As measured, SiO2 (amorphous, fused silica) has a static permittivity of 4 (DC). According to r2SCAN+rVV10, SiO$_{2}$ (C2/m, #12) has a static dielectric constant ε$_{0}$ of 4.4.
According to r2SCAN, LaTh$_{2}$Ni$_{2}$ (R$\bar{3}$m, #166) has a volumetric mass density of 8.93 g/cm³ and a crystal binding energy relative to isolated atoms of 5.19 eV per atom.
According to HSE06, K$_{2}$AgSbS$_{3}$ (Cm, #8) has a theoretical E$_{g}$ of 2.05 eV.
According to r2SCAN, FeSi (Pm-3m) has a r2SCAN electron-phonon resistivity at 300 K in the lowest-resistivity direction of 12.37 uOhm cm, a ratio of the largest to the smallest principal resistivity calculated with r2SCAN of 1, a phonon contribution to the resistivity at 77 K (Ziman formula, r2SCAN meta-GGA) of 1.91 uOhm cm, a r2SCAN phonon-limited TCR at 300 K of 0.38 % per K, a Drude mean free time of electrons at 300 K from the r2SCAN functional of 79.1 fs and an intraband plasma energy at the r2SCAN level of 2.24 eV.
At the r2SCAN level, Ca2PdH5 (I4mm) shows a total magnetic moment per atom of 0.00 μB/atom.
According to optB86b-vdW, PbHgBr$_{3}$ (C2/m, #12) has a theoretical E$_{g}$ of 1.65 eV.
Experimentally, UO3 (phase not stated) has a formation enthalpy of -294 kcal/mol (298 K). At the r2SCAN+rVV10 level, UO$_{3}$ (P$\bar{3}$m1, #164) shows an E$_{form}$ of -3.12 eV per atom.
At the HSE06 level, BeTiO3 (R-3c) shows an E$_{form}$ of -2.92 eV per atom.